Task: estimate the LAK result for a neutral Bi interstitial in Ca2BiSbO6 (space group R3) (40-atom cell, from the pure elements) (remark: doubtful: it includes the strain energy of another functional's geometry).
Answer: E_f 6.27 eV

Task: estimate the r2SCAN result for a neutral interstitial H atom in trigonal KCsSeF₆ (space group P312) (vs. pure elements, 27 atoms/cell) (remark: doubtful).
Answer: E_f 2.26 eV

Q: What does PET-MAD-S 1.6 (machine-learned potential) give for a neutral missing Th atom in cubic PbPdTh (space group F4̄3m) (vs. pure elements, 24 atoms/cell)?
A: The E_f is 3.38 eV.

Task: estimate the r2SCAN result for a neutral missing Rh atom (site 2 of 3) in tetragonal Rh₄YLa₂Sb₃ (space group P4̄m2) (vs. pure elements, 30 atoms/cell).
Answer: E_f 0.89 eV

Task: estimate the PET-OMat-S (machine-learned potential) result for a neutral Pd vacancy in MnFePdNi (space group Cm) (32-atom cell, from the pure elements).
Answer: E_f 1.45 eV

Q: What does r2SCAN+D4 give for a neutral missing O atom (site 1 of 2) in hexagonal La₂RbCsO₄ (space group P6̄m2) (vs. pure elements, 32 atoms/cell)?
A: The E_f is 6.87 eV.

Q: What does PBEsol give for a neutral W-on-Mo antisite defect in cubic ordered W₀.₈₇₅Mo₀.₁₂₅ (space group Im3̄m) (Mo-rich environment, 32 atoms per supercell)?
A: The E_f is 0.02 eV.

Task: estimate the PET-MAD-S 1.6 (machine-learned potential) result for a neutral Sr vacancy in SrTe2 (space group I4/mcm) (48-atom cell, Te-rich).
Answer: E_f 0.75 eV

Q: What does r2SCAN give for a neutral H interstitial in Tl2HgSiTe4 (space group I-42m) (32-atom cell, from the pure elements)?
A: The E_f is 0.88 eV.

Q: What does SevenNet-l3i5 (machine-learned potential) give for a neutral F vacancy in K2PdF4 (space group P4/mmm) (28-atom cell, from the pure elements)?
A: The E_f is 3.37 eV.

Task: estimate the LDA result for a neutral missing In atom (site 4 of 6) in trigonal In₃NP₂ (space group P3m1) (vs. pure elements, 36 atoms/cell) (remark: doubtful: it includes the strain energy of another functional's geometry).
Answer: E_f 3.68 eV

Q: What does MS1 give for a neutral Sn vacancy (site 1 of 2) in Pb3TiSn2O9 (space group P3m1) (30-atom cell, from the pure elements) (remark: doubtful: it includes the strain energy of another functional's geometry)?
A: The E_f is 9.35 eV.